Calculated properties

## amorphous oxide of In and Ga in the atomic ratio 2:1, O atom (bonded to 1 In and 2 Ga; 2.34 Å from the defect) at interstitial H (charge +1; as a hydroxyl; nearest metals In at 2.5 Å, In at 2.7 Å, Ga at 2.7 Å, In at 2.7 Å and In at 2.9 Å)
r2SCAN results
remark: not checked against measurements; a learned potential made the glass; without the cell's charged background, about 0.2 eV higher per unit of positive charge; with the core hole its sign may differ
O 1s binding energy shift without final-state effects, relative to the O average in the defect-free film: 0.10 eV
initial-state ΔBE(O 1s) vs. the same atom without the defect: 0.14 eV

## cubic BAs [F-43m], Sb on B's site, net spin 1 μB at charge +1 and 0 μB at charge 0
HISS results
remark: such values missed their lab check
vertical photoluminescence energy for electron capture at charge +1: 0.34 eV
E_abs for electron photoemission to the conduction band from q = 0 (vertical): 0.82 eV
photon energy of vertical emission on hole capture at charge 0, if radiative: 1.33 eV
vertical hole photoionization energy of the defect in charge state +1: 1.81 eV

## Mg at the coincidence boundary between Ru (0001) and WC-prototype TaN (0001) terminated by N, substituting on the most compressed Ru site, one solute atom per 1.01 nm², matched at 16:13 surface cells, rotated by 13.9°, TaN strained by 2.2% and 2.2%
r2SCAN results
remark: not checked against measurements; an idealized interface, with no sites tried inside the TaN
E_seg relative to a substitutional site in bulk Ru (negative if bound): -1.88 eV

## reactant complex of the gas-phase silylation Cu(P(CH3)3)(acac) + Si2H6 → Cu(P(CH3)3)(SiH3) + SiH3OC(CH3)(CHC(CH3)(O)), singlet; acac: acetylacetonate
ωB97M-V//ωB97X-D3(BJ) results
remark: not checked against measurements
ΔH(298 K) relative to separated reactants: -28.1 kJ mol⁻¹